DFT results

| Compound | System | Functional | Remark | Result |
|---|---|---|---|---|
| single gas-phase pair of neutral Sn and Pt atoms | for the lowest-energy unrestricted determinant found | scalar-relativistic r2SCAN | - | number of spin-up minus spin-down electrons with the atoms 0.4 Å apart 0.00; number of spin-up minus spin-down electrons with the atoms 0.45 Å apart 0.00; number of spin-up minus spin-down electrons with the atoms 0.5 Å apart 2; number of spin-up minus spin-down electrons with the atoms 0.7 Å apart 2; number of spin-up minus spin-down electrons with the atoms 0.8 Å apart 2; number of spin-up minus spin-down electrons with the atoms 0.9 Å apart 2 |
| an isolated pair of neutral Sc and As atoms | lowest electronic state found, spin-unrestricted | scalar-relativistic Hartree-Fock | unlike r2SCAN's | number of spin-up minus spin-down electrons with the atoms 1.8 Å apart 2 |
| single gas-phase pair of neutral H and Si atoms | for the lowest-energy unrestricted determinant found | scalar-relativistic r2SCAN | - | number of spin-up minus spin-down electrons with the atoms 0.6 Å apart 1; number of spin-up minus spin-down electrons with the atoms 0.7 Å apart 1; number of spin-up minus spin-down electrons with the atoms 0.8 Å apart 1; number of spin-up minus spin-down electrons with the atoms 0.9 Å apart 1; number of spin-up minus spin-down electrons with the atoms 1 Å apart 1; number of spin-up minus spin-down electrons with the atoms 1.1 Å apart 1 |
| single gas-phase pair of neutral Rb and Hf atoms | for the lowest-energy unrestricted determinant found | scalar-relativistic PBE0 | unlike r2SCAN's | number of spin-up minus spin-down electrons with the atoms 0.5 Å apart 1 |
| single gas-phase pair of neutral W and Hg atoms | for the lowest-energy unrestricted determinant found | scalar-relativistic r2SCAN | - | number of spin-up minus spin-down electrons with the atoms 1.1 Å apart 4; number of spin-up minus spin-down electrons with the atoms 1.2 Å apart 4; number of spin-up minus spin-down electrons with the atoms 1.3 Å apart 4; number of spin-up minus spin-down electrons with the atoms 1.4 Å apart 4; number of spin-up minus spin-down electrons with the atoms 1.5 Å apart 4; number of spin-up minus spin-down electrons with the atoms 1.6 Å apart 4 |
| an isolated pair of neutral P and I atoms | lowest electronic state found, spin-unrestricted | scalar-relativistic r2SCAN | - | number of spin-up minus spin-down electrons with the atoms 0.25 Å apart 0.00; number of spin-up minus spin-down electrons with the atoms 0.3 Å apart 2; number of spin-up minus spin-down electrons with the atoms 0.35 Å apart 2; number of spin-up minus spin-down electrons with the atoms 0.4 Å apart 0.00; number of spin-up minus spin-down electrons with the atoms 0.45 Å apart 2; number of spin-up minus spin-down electrons with the atoms 0.5 Å apart 4 |
| single gas-phase pair of neutral Cu and Lu atoms | for the lowest-energy unrestricted determinant found | scalar-relativistic r2SCAN | - | number of spin-up minus spin-down electrons with the atoms 0.35 Å apart 4; number of spin-up minus spin-down electrons with the atoms 0.4 Å apart 4; number of spin-up minus spin-down electrons with the atoms 0.45 Å apart 4; number of spin-up minus spin-down electrons with the atoms 0.5 Å apart 4; number of spin-up minus spin-down electrons with the atoms 0.6 Å apart 4; number of spin-up minus spin-down electrons with the atoms 0.7 Å apart 4 |
| an isolated pair of neutral Pd and Re atoms | lowest electronic state found, spin-unrestricted | scalar-relativistic Hartree-Fock | unlike r2SCAN's | number of spin-up minus spin-down electrons with the atoms 0.4 Å apart 3; number of spin-up minus spin-down electrons with the atoms 0.8 Å apart 5; number of spin-up minus spin-down electrons with the atoms 0.9 Å apart 5; number of spin-up minus spin-down electrons with the atoms 1 Å apart 5; number of spin-up minus spin-down electrons with the atoms 1.6 Å apart 5 |
| single gas-phase pair of neutral Ca and Sr atoms | for the lowest-energy unrestricted determinant found | scalar-relativistic r2SCAN | spin-contaminated, so the true ground state's may differ | number of spin-up minus spin-down electrons with the atoms 1.2 Å apart 0.00; number of spin-up minus spin-down electrons with the atoms 3 Å apart 0.00; number of spin-up minus spin-down electrons with the atoms 3.25 Å apart 0.00; number of spin-up minus spin-down electrons with the atoms 3.5 Å apart 0.00 |
| an isolated pair of neutral Ag and Re atoms | lowest electronic state found, spin-unrestricted | scalar-relativistic r2SCAN | - | number of spin-up minus spin-down electrons with the atoms 0.4 Å apart 4; number of spin-up minus spin-down electrons with the atoms 0.45 Å apart 2; number of spin-up minus spin-down electrons with the atoms 0.5 Å apart 2; number of spin-up minus spin-down electrons with the atoms 0.6 Å apart 4; number of spin-up minus spin-down electrons with the atoms 0.7 Å apart 2; number of spin-up minus spin-down electrons with the atoms 0.8 Å apart 2 |
| an isolated pair of neutral Al and Ta atoms | lowest electronic state found, spin-unrestricted | scalar-relativistic r2SCAN | - | number of spin-up minus spin-down electrons with the atoms 2 Å apart 4; number of spin-up minus spin-down electrons with the atoms 2.2 Å apart 6; number of spin-up minus spin-down electrons with the atoms 2.4 Å apart 6 |
| an isolated pair of neutral K and Pb atoms | lowest electronic state found, spin-unrestricted | scalar-relativistic CCSD(T) | unlike r2SCAN's | number of spin-up minus spin-down electrons with the atoms 0.6 Å apart 3 |
| single gas-phase pair of neutral N and Fe atoms | for the lowest-energy unrestricted determinant found | scalar-relativistic CCSD(T) | unlike r2SCAN's | number of spin-up minus spin-down electrons with the atoms 0.35 Å apart 1; number of spin-up minus spin-down electrons with the atoms 0.4 Å apart 1; number of spin-up minus spin-down electrons with the atoms 0.5 Å apart 1; number of spin-up minus spin-down electrons with the atoms 1.3 Å apart 1 |
| single gas-phase pair of neutral Cu and Mo atoms | for the lowest-energy unrestricted determinant found | scalar-relativistic r2SCAN | - | number of spin-up minus spin-down electrons with the atoms 0.3 Å apart 3; number of spin-up minus spin-down electrons with the atoms 0.35 Å apart 3; number of spin-up minus spin-down electrons with the atoms 0.4 Å apart 3; number of spin-up minus spin-down electrons with the atoms 0.45 Å apart 3; number of spin-up minus spin-down electrons with the atoms 0.5 Å apart 3; number of spin-up minus spin-down electrons with the atoms 0.6 Å apart 3 |
| single gas-phase pair of neutral Ar and La atoms | for the lowest-energy unrestricted determinant found | scalar-relativistic CCSD(T) | unlike r2SCAN's | number of spin-up minus spin-down electrons with the atoms 1.2 Å apart 3; number of spin-up minus spin-down electrons with the atoms 3 Å apart 1; number of spin-up minus spin-down electrons with the atoms 3.25 Å apart 1; number of spin-up minus spin-down electrons with the atoms 3.5 Å apart 1 |
| single gas-phase pair of neutral Na and Zr atoms | for the lowest-energy unrestricted determinant found | scalar-relativistic r2SCAN | - | number of spin-up minus spin-down electrons with the atoms 1.8 Å apart 3; number of spin-up minus spin-down electrons with the atoms 2 Å apart 3; number of spin-up minus spin-down electrons with the atoms 2.2 Å apart 3; number of spin-up minus spin-down electrons with the atoms 2.4 Å apart 3 |